DFT results

Q: What does r2SCAN+rVV10//rev-vdW-DF2 give for the CH₃CO/Ir(100) adsorption system (remark: the same calculation in rev-vdW-DF2 missed its lab check)?
A: The formation energy relative to CH₄(g), H₂O(g) and H₂(g) is 1.07 eV.

Q: What does RPBE//rev-vdW-DF2 give for NH₂* on Rh(211) at an acac precoverage of 1.7 nm⁻² (1.78 nm² cell, acac: acetylacetonate) (remark: the same calculation in rev-vdW-DF2 missed its lab check on clean surfaces)?
A: The formation energy ΔEf with respect to gaseous NH₃ and H₂ is -0.42 eV.

Task: estimate the HSE06 result for an O vacancy near the interface of nitrided SiO2 on Si(110) (3.4 Å into the amorphous SiO2 from interface 1, at a site bonded to 2 Si, Fermi level at the VBM of Si, against O2 molecules) (remark: one site in one model; not checked against measurements).
Answer: formation energy of the +2 charge state 6.95 eV, formation energy of the +1 charge state 7.00 eV and formation energy of the 0 charge state 5.55 eV

Task: estimate the r2SCAN+rVV10//rev-vdW-DF2 result for CH₃CH(CH₃)N adsorbed on Al/Cu-terminated θ-CuAl₂ (101) slab (remark: the same calculation in rev-vdW-DF2 missed its lab check).
Answer: formation energy relative to CH₄(g), NH₃(g) and H₂(g) 1.42 eV

Q: What does r2SCAN+rVV10//rev-vdW-DF2 give for SiH2CH3 adsorbed on Si-terminated IrSi(011) (axes b < a < c) precovered with 2.5 CH2CHCH2 per nm² (surface cell area 1.57 nm²) (remark: the same calculation in rev-vdW-DF2 missed its lab check on clean surfaces)?
A: The formation energy relative to CH₄(g), SiH₄(g) and H₂(g) is -1.62 eV and the coverage-induced change in adsorption energy from the clean surface (positive if weaker) is -0.03 eV.

Task: estimate the r2SCAN result for Si_Al near the a-Al₂O₃/a-SiO₂ interface (1.0 Å into the amorphous Al2O3 from interface 2, at a site bonded to 4 O, Fermi level at the VBM of amorphous Al2O3, against Si and fcc Al) (remark: one site in one model; not checked against measurements).
Answer: formation energy of the +1 charge state -1.19 eV

Q: What does HSE06 give for a near-interface oxygen vacancy in the Al₂O₃/In-terminated InP(001) stack (1.1 Å into the amorphous Al2O3 from interface 1, the upper cation-terminated (001) face of InP against Al2O3, at a site bonded to 2 Al + 1 In, Fermi level at the VBM of InP, against O2 molecules) (remark: one site in one model; a lower structure may be missing; not checked against measurements)?
A: The formation energy of the +2 charge state is 2.24 eV.

Task: estimate the r2SCAN result for a Ga vacancy near the interface of Al2O3 on As-terminated In0.5Ga0.5As(001) (2.4 Å into the In0.5Ga0.5As from interface 1, the upper As-terminated (001) face of In0.5Ga0.5As against Al2O3, at a site bonded to 4 As, Fermi level at the VBM of In0.5Ga0.5As, against α-Ga) (remark: one site in one model; includes a wider rearrangement of the stack; not converged with the cell's size; a lower state of another sort isn't counted; not checked against measurements).
Answer: formation energy of the 0 charge state 2.54 eV

Task: estimate the r2SCAN+rVV10//rev-vdW-DF2 result for Al(acac) adsorbed on Al-terminated NiAl(100) (acac: acetylacetonate) (remark: the same calculation in rev-vdW-DF2 missed its lab check).
Answer: ΔEf [Al(s), CH₄(g), H₂O(g), H₂(g) reference] 2.41 eV

Task: estimate the HSE06 result for vacant O site near the boundary between non-crystalline La₂O₃ and non-crystalline HfO₂ (2.3 Å into a-La₂O₃ from interface 1, 4 La neighbors, EF = E_VBM(a-La₂O₃), O₂ molecule reference) (remark: one site in one model; not converged with the cell's size; not checked against measurements).
Answer: formation energy of the -2 charge state 14.47 eV

Task: estimate the HSE06 result for near-interface H interstitial in Si₂N₂O/Si(001) (distance 0.8 Å into a-Si₂N₂O from interface 1, bonding: 1 Si (charge +1), 1 Si (charge -1), EF = VBM of Si, referenced to H₂ molecules) (remark: one site in one model; not checked against measurements).
Answer: formation energy of the -1 charge state 1.31 eV

Task: estimate the r2SCAN+rVV10//rev-vdW-DF2 result for CH3NC(CH3)N adsorbed on Ni/Si-terminated NiSi(010) (axes b < a < c) (remark: the same calculation in rev-vdW-DF2 missed its lab check).
Answer: formation energy relative to CH₄(g), NH₃(g) and H₂(g) 2.22 eV